- monoclinic ordered Zn0.5Cd0.5O (Cm, monoclinic): PBEsol elastic Debye temperature θD 284.9 K